Sr₂ZrTiO₆ (#38), at 4 GPa
functional: DFT-PBEsol
maximum distance from Sr to its first-shell neighbors: 3.108 Å
volumetric strain: -2.614 %